Simulation summary

We ran r²SCAN on Ti2ZnC in R-3m and found that its reflectivity at 450 nm is 48 %, its reflectivity at 550 nm is 43 %, its reflectivity at 633 nm is 47 % and its reflectivity at 650 nm is 47 %.

We ran r²SCAN on La2SnZn5 in Cmcm and found that its reflectivity at 450 nm is 55 %, its reflectivity at 550 nm is 55 %, its reflectivity at 633 nm is 54 % and its reflectivity at 650 nm is 54 %.

When ordered Hf0.25Zr0.75As in P3m1 is calculated with r²SCAN, the reflectivity at 450 nm is 38 %, the reflectivity at 550 nm is 46 %, the reflectivity at 633 nm is 54 % and the reflectivity at 650 nm is 54 %.

We ran r²SCAN on AuCaPtSr in Amm2 and found that its reflectivity at 450 nm is 45 %, its reflectivity at 550 nm is 48 %, its reflectivity at 633 nm is 43 % and its reflectivity at 650 nm is 42 %.

When Zr3CuAl3Ge2 in P-62m is calculated with r²SCAN, the reflectivity at 450 nm is 51 %, the reflectivity at 550 nm is 56 %, the reflectivity at 633 nm is 53 % and the reflectivity at 650 nm is 54 %.

We ran r²SCAN on Ge2Pt2Sm in P4/nmm and found that its reflectivity at 450 nm is 39 %, its reflectivity at 550 nm is 45 %, its reflectivity at 633 nm is 55 % and its reflectivity at 650 nm is 56 %.

When AlAu6Ba2Ga in C2/m is calculated with r²SCAN, the reflectivity at 450 nm is 55 %, the reflectivity at 550 nm is 54 %, the reflectivity at 633 nm is 59 % and the reflectivity at 650 nm is 60 %.

We ran r²SCAN on Mg2Pd8Bi in Immm and found that its reflectivity at 450 nm is 53 %, its reflectivity at 550 nm is 58 %, its reflectivity at 633 nm is 61 % and its reflectivity at 650 nm is 62 %.

We ran r²SCAN on HfIr2 in C2/m and found that its reflectivity at 450 nm is 54 %, its reflectivity at 550 nm is 52 %, its reflectivity at 633 nm is 51 % and its reflectivity at 650 nm is 52 %.

When Al5IrZr in P4/mmm is calculated with r²SCAN, the reflectivity at 450 nm is 49 %, the reflectivity at 550 nm is 48 %, the reflectivity at 633 nm is 51 % and the reflectivity at 650 nm is 51 %.

We ran r²SCAN on Cr3VW4 in P4/mmm and found that its reflectivity at 450 nm is 57 %, its reflectivity at 550 nm is 57 %, its reflectivity at 633 nm is 57 % and its reflectivity at 650 nm is 57 %.

When ordered ScMg0.5Hg0.5 in Fm-3m is calculated with r²SCAN, the reflectivity at 450 nm is 46 %, the reflectivity at 550 nm is 45 %, the reflectivity at 633 nm is 46 % and the reflectivity at 650 nm is 47 %.

We ran r²SCAN on AuCaPdSn in F-43m and found that its reflectivity at 450 nm is 47 %, its reflectivity at 550 nm is 74 %, its reflectivity at 633 nm is 79 % and its reflectivity at 650 nm is 80 %.

When Fe2NbSc in Fm-3m is calculated with r²SCAN, the reflectivity at 450 nm is 55 %, the reflectivity at 550 nm is 57 %, the reflectivity at 633 nm is 58 % and the reflectivity at 650 nm is 59 %.

When Ga2MgPd9 in P4/mmm is calculated with r²SCAN, the reflectivity at 450 nm is 62 %, the reflectivity at 550 nm is 64 %, the reflectivity at 633 nm is 60 % and the reflectivity at 650 nm is 59 %.

We ran r²SCAN on Ga3Pd2Rh in P4/mmm and found that its reflectivity at 450 nm is 40 %, its reflectivity at 550 nm is 48 %, its reflectivity at 633 nm is 58 % and its reflectivity at 650 nm is 59 %.

When GePt3Si4Sr2 in P-4m2 is calculated with r²SCAN, the reflectivity at 450 nm is 48 %, the reflectivity at 550 nm is 57 %, the reflectivity at 633 nm is 61 % and the reflectivity at 650 nm is 62 %.

When GaPd9Ta2 in P4/mmm is calculated with r²SCAN, the reflectivity at 450 nm is 60 %, the reflectivity at 550 nm is 63 %, the reflectivity at 633 nm is 61 % and the reflectivity at 650 nm is 61 %.

When InRh4Zn2Zr in P4/mmm is calculated with r²SCAN, the reflectivity at 450 nm is 52 %, the reflectivity at 550 nm is 52 %, the reflectivity at 633 nm is 54 % and the reflectivity at 650 nm is 53 %.

We ran r²SCAN on In2RhY in Cmcm and found that its reflectivity at 450 nm is 51 %, its reflectivity at 550 nm is 46 %, its reflectivity at 633 nm is 51 % and its reflectivity at 650 nm is 53 %.

When Ti2Nb2Ir in I4/mmm is calculated with r²SCAN, the reflectivity at 450 nm is 54 %, the reflectivity at 550 nm is 62 %, the reflectivity at 633 nm is 66 % and the reflectivity at 650 nm is 67 %.

When CuPtRh2 in R3m is calculated with r²SCAN, the reflectivity at 450 nm is 72 %, the reflectivity at 550 nm is 74 %, the reflectivity at 633 nm is 76 % and the reflectivity at 650 nm is 77 %.

When Rh2Sc2Zn15 in R-3m is calculated with r²SCAN, the reflectivity at 450 nm is 51 %, the reflectivity at 550 nm is 58 %, the reflectivity at 633 nm is 64 % and the reflectivity at 650 nm is 65 %.

We ran r²SCAN on BiSTi2 in R-3m and found that its reflectivity at 450 nm is 53 %, its reflectivity at 550 nm is 51 %, its reflectivity at 633 nm is 56 % and its reflectivity at 650 nm is 57 %.

When nickel trialuminide (NiAl3) in P4_2/n is calculated with r²SCAN, the reflectivity at 450 nm is 65 %, the reflectivity at 550 nm is 65 %, the reflectivity at 633 nm is 68 % and the reflectivity at 650 nm is 69 %.

We ran r²SCAN on MgCo3B2 in P6/mmm and found that its reflectivity at 450 nm is 42 %, its reflectivity at 550 nm is 43 %, its reflectivity at 633 nm is 52 % and its reflectivity at 650 nm is 53 %.

When dhcp Al in P63/mmc is calculated with r²SCAN, the reflectivity at 450 nm is 92 %, the reflectivity at 550 nm is 92 %, the reflectivity at 633 nm is 92 % and the reflectivity at 650 nm is 92 %.

We ran r²SCAN on Ni2Sc2Zn3 in C2/m and found that its reflectivity at 450 nm is 51 %, its reflectivity at 550 nm is 51 %, its reflectivity at 633 nm is 57 % and its reflectivity at 650 nm is 58 %.

We ran r²SCAN on Ni2P2U in I4/mmm and found that its reflectivity at 450 nm is 41 %, its reflectivity at 550 nm is 51 %, its reflectivity at 633 nm is 56 % and its reflectivity at 650 nm is 56 %.

When MnRhZn2 in Fm-3m is calculated with r²SCAN, the reflectivity at 450 nm is 60 %, the reflectivity at 550 nm is 56 %, the reflectivity at 633 nm is 55 % and the reflectivity at 650 nm is 56 %.

When BiCSiY4 in Cmcm is calculated with r²SCAN, the reflectivity at 450 nm is 39 %, the reflectivity at 550 nm is 41 %, the reflectivity at 633 nm is 39 % and the reflectivity at 650 nm is 39 %.

We ran r²SCAN on vanadium (V) in Fd-3m and found that its reflectivity at 450 nm is 52 %, its reflectivity at 550 nm is 69 %, its reflectivity at 633 nm is 69 % and its reflectivity at 650 nm is 68 %.